Calculations on Pt3Si (Pnma) with r²SCAN yield a ħω_p of 2.83 eV, a square root of the mean-square Fermi velocity of 4.45 ×10⁵ m/s, a product of electrical resistivity ρ and carrier mean free path λ of 29.3 ×10⁻¹⁶ Ω m², a lowest Drude plasma frequency of 2.50 eV, a plasma frequency along the direction where it is highest of 3.12 eV and a ρλ product along the best axis of 24.5 ×10⁻¹⁶ Ω m².
With r²SCAN, we obtain for Ti5WMn6 (Cmmm) a shear modulus of elasticity of 60.3 GPa, a modulus of elasticity in tension of 161 GPa, a Poisson ratio (ν) of 0.33, a density of 7.84 g/cc, a bulk modulus −V(∂P/∂V) of 157 GPa and a universal anisotropy index A^U of 0.88.
With r2SCAN+rVV10, we obtain for C14H14N6O (Cc) an avg. Bader vol. (C) of 10.8 Å^3, an avg. Bader vol. (H) of 6.0 Å^3, an avg. Bader vol. (O) of 13.8 Å^3 and an avg. Bader vol. (N) of 12.3 Å^3.
With r²SCAN, we obtain for BaPd8P4 (I4/m) (remark: metallic, and in good metals electrons carry most of the heat) a bulk/shear modulus ratio of 4.08, a longitudinal sound velocity of 4.65 km s⁻¹, a transverse wave speed c_T of 2.00 km s⁻¹, a mean sound speed of 2.26 km s⁻¹, a Debye temp. of 260 K and an amorphous limit of the lattice thermal conductivity of 0.72 W m⁻¹ K⁻¹.
With r²SCAN, we obtain for Pd2CuAu (P4/mmm) a real dielectric function ε_1(633 nm) of -9.5 and an imaginary part of the relative permittivity at 633 nm of 16.
With r²SCAN, we obtain for Y5Ni2Au (I4/mcm) an average net Bader charge per Y atom of 1.34 e, an average net Bader charge per Ni atom of -2.03 e and an average net Bader charge per Au atom of -2.61 e.
With HSE06, we obtain for Tl2ThAs2O6 (C2/m) a theoretical band gap of 3.45 eV.
Calculations on Pd3Pb2As (Cmc21) with r²SCAN yield a theoretical band gap of 0.00 eV.
With HSE06, we obtain for Y4PtTe2Se (P2/m) a theoretical band gap of 0.00 eV.
Calculations on Rh4PdB2 (Ima2) with r²SCAN yield a Rh 4d orbital occupancy per atom of 8.2, a barycentre of the filled part of the Rh 4d band referenced to the Fermi energy of -2.85 eV, a Pd 4d orbital occupancy per atom of 9.2, a barycentre of the filled part of the Pd 4d band referenced to the Fermi energy of -3.07 eV, a B 2p orbital occupancy per atom of 2.3 and a barycentre of the filled part of the B 2p band referenced to the Fermi energy of -4.86 eV.
Calculations on FeTiO4 (I-4m2) with r2SCAN+U yield a DOS at E_F of 0.058 per eV per atom.
Calculations on Sc2CrC3 (Pbam) with r²SCAN yield a T_Curie of 162 K, a mean-field critical temperature of 309 K, a Curie–Weiss temperature of 309 K and a magnon energy bandwidth of 393 meV.